Simulation summary

According to DFT-PBEsol, LiAgTe (F4̄3m, #216) has a lowest ω_opt(Γ) (< 0 if imaginary) of 123.1 cm⁻¹.
At the optB88-vdW level, Bi2Te3-type diindium tritelluride (+4.5% [112̄0] uniaxial strain) shows a lowest ω_opt(Γ) (< 0 if imaginary) of -36.59 cm⁻¹.
At the AM05 level, Au₂AgZn (P4/mmm, #123) shows a lowest ω_opt(Γ) (< 0 if imaginary) of 68.04 cm⁻¹.
At the PET-OMat-S (machine-learned potential) level, HfRhPdCu (Pmmm, #47) shows a lowest ω_opt(Γ) (< 0 if imaginary) of 118.2 cm⁻¹.
At the PET-MAD-S 1.6 (machine-learned potential) level, Rb₂O (rubidium monoxide) (P4₂/mnm, #136) shows a lowest ω_opt(Γ) (< 0 if imaginary) of -38.78 cm⁻¹.
At the DFT-PBEsol level, La₂Mn₂O₃Te₂ (I4/mmm, #139) (-2.4% (100) biaxial strain, out-of-plane dimension fixed) shows a lowest ω_opt(Γ) (< 0 if imaginary) of 61.91 cm⁻¹.
At the DFT (r2SCAN) level, CaLa₂SiN (P4/mmm, #123) shows a lowest ω_opt(Γ) (< 0 if imaginary) of 70.71 cm⁻¹.
According to DFT-PBEsol, RuCoNiAl₃ (P4mm, #99) has a lowest ω_opt(Γ) (< 0 if imaginary) of 139.9 cm⁻¹, a 300 K lattice-scattering resistivity in the basal plane of 9.380 μΩ·cm, a 300 K lattice-scattering resistivity along c of 10.83 μΩ·cm, an electron-phonon mass enhancement parameter λ of 0.144 and a conduction-electron mean free path at room temperature of 21.08 nm.
According to rVV10, YMnSi (P4/nmm) (on the lattice of LaMnSi) has a lowest ω_opt(Γ) (< 0 if imaginary) of 103.2 cm⁻¹.
According to r2SCAN+rVV10, Mo₂TiTe₆ (R3̄, #148) has a lowest ω_opt(Γ) (< 0 if imaginary) of -29.17 cm⁻¹.
At the DFT-PBEsol level, YSc3In2N6 (P3m1) (+4.5% biaxial strain in the (10-10) plane) shows a lowest ω_opt(Γ) (< 0 if imaginary) of 49.38 cm⁻¹.
At the CHGNet 0.3.0+D3(BJ) (machine-learned potential) level, CuGaI₄ (I4̄, #82) (at 1.5 GPa) shows a lowest ω_opt(Γ) (< 0 if imaginary) of 39.18 cm⁻¹.
According to PET-OMAD-S (machine-learned potential), KSr₂NSe (P4/mmm, #123) has a lowest ω_opt(Γ) (< 0 if imaginary) of -60.44 cm⁻¹.
At the hybrid DFT (HSE06) level, CsCoS₂ (Immm, #71) shows a lowest ω_opt(Γ) (< 0 if imaginary) of -69.39 cm⁻¹.
According to DFT-PBEsol, CaMg3O2S2 (C2) has a lowest ω_opt(Γ) (< 0 if imaginary) of 139.3 cm⁻¹, a direction-averaged optical dielectric constant of 4.400 and a direction-averaged n(0) of 2.098.
According to MACE-MPA-0 (machine-learned potential), LaPtBiO₆ (P312, #149) has a lowest ω_opt(Γ) (< 0 if imaginary) of 89.22 cm⁻¹.
According to DFT-PBEsol, Au₂ZrP₂ (P3̄m1, #164) has a lowest ω_opt(Γ) (< 0 if imaginary) of 57.56 cm⁻¹.
According to DFT (r2SCAN), La₂PdZnAs₂O₂ (P4̄m2, #115) (+1.6% equibiaxial strain in (110)) has a lowest ω_opt(Γ) (< 0 if imaginary) of 45.96 cm⁻¹.
At the PET-MAD-S 1.6 (machine-learned potential) level, LaSc₅N₆ (P3̄m1, #164) shows a lowest ω_opt(Γ) (< 0 if imaginary) of 83.56 cm⁻¹.
According to SevenNet-l3i5 (machine-learned potential), Nb₂MoO₈ (P1, #1) has a lowest ω_opt(Γ) (< 0 if imaginary) of 53.11 cm⁻¹.
According to hybrid DFT (HSE06), ScHfO (P4/nmm) has a lowest ω_opt(Γ) (< 0 if imaginary) of 103.7 cm⁻¹.
At the hybrid DFT (HSE06) level, SrCoSi (P4/nmm) shows a lowest ω_opt(Γ) (< 0 if imaginary) of 93.69 cm⁻¹.
At the MACE-MPA-0 (machine-learned potential) level, AlSb (aluminum antimonide) (P6₃/mmc, #194) (+2% equibiaxial strain in (0001)) shows a lowest ω_opt(Γ) (< 0 if imaginary) of 93.35 cm⁻¹.
At the r2SCAN+D4 level, Ba₂BeN₂ (I4/mmm, #139) shows a lowest ω_opt(Γ) (< 0 if imaginary) of 71.36 cm⁻¹.
According to PET-OMAD-S (machine-learned potential), ordered K₀.₅Na₀.₅AgSe (P3̄m1, #164) has a lowest ω_opt(Γ) (< 0 if imaginary) of 42.89 cm⁻¹.
According to DFT-PBEsol, Sr2Pt3Sn (R-3m) has a lowest ω_opt(Γ) (< 0 if imaginary) of 75.21 cm⁻¹, a 300 K lattice-scattering resistivity in the basal plane of 28.75 μΩ·cm, a 300 K lattice-scattering resistivity along c of 10.88 μΩ·cm, an electron-phonon mass enhancement parameter λ of 0.405 and a conduction-electron mean free path at room temperature of 7.192 nm.
According to DFT (r2SCAN), Heusler MnCo2Si (Fm-3m) (-1% biaxial strain in the (001) plane) has a lowest ω_opt(Γ) (< 0 if imaginary) of 268.9 cm⁻¹.
According to PET-OMat-S (machine-learned potential), ordered Ga₀.₂₅Al₀.₇₅P₀.₇₅Sb₀.₂₅ (Cm, #8) ([010] axis strained by -3%, remaining dimensions unchanged) has a lowest ω_opt(Γ) (< 0 if imaginary) of 53.45 cm⁻¹.
At the hybrid DFT (HSE06) level, Ca2Zn2Al (Immm) shows a lowest ω_opt(Γ) (< 0 if imaginary) of 100.3 cm⁻¹.
At the optB88-vdW level, TeSe₂ (C2, #5) (-3% [010] uniaxial strain) (remark: doubtful: it relaxed to a cell whose proportions differ from the given one's by over 8%) shows a lowest ω_opt(Γ) (< 0 if imaginary) of 88.03 cm⁻¹.
At the rVV10 level, TiSnTaSe₆ (P3m1, #156) (-2% equibiaxial strain in (101̄0)) shows a lowest ω_opt(Γ) (< 0 if imaginary) of 22.15 cm⁻¹.
According to DFT (LDA), Cd₃SnSe₄ (I4̄2m, #121) has a lowest ω_opt(Γ) (< 0 if imaginary) of 30.09 cm⁻¹.